Q: What does DFT (PBEsol) give for Ni2HfAs2 (space group P-3m1)?
A: The density of states within about 0.2 eV of the Fermi level is 0.568 states/eV per atom, the elastic constant C11 is 244.8 GPa, the elastic constant C12 is 133.0 GPa, the elastic constant C13 is 106.1 GPa, the elastic constant C33 is 226.2 GPa and the elastic constant C44 is -12.37 GPa.

Task: estimate the DFT (PBEsol) result for SrPd₂In (space group P6₃/mmc).
Answer: elastic constant C33 52.85 GPa, elastic constant C44 17.98 GPa, Poisson's ratio (Hill average) 0.278, longitudinal speed of sound in a polycrystal 3.336 km/s, transverse speed of sound in a polycrystal 1.850 km/s and elastic Debye temperature 215.9 K